Computed values

compound, case, functional, Co-Cl distance (bond that the reaction breaks) [Å], Co-Cl Mayer bond order (bond that the reaction breaks), Al-I distance (bond that the reaction breaks) [Å], Al-I Mayer bond order (bond that the reaction breaks), Co-I distance (bond that the reaction forms) [Å], Co-I Mayer bond order (bond that the reaction forms)
the product complex of the gas-phase ligand exchange CoCl2 + AlI3 → CoClI + AlClI2, quartet, ωB97X-D3(BJ), 2.46, 0.43, 5.15, 0.00, 2.44, 1.22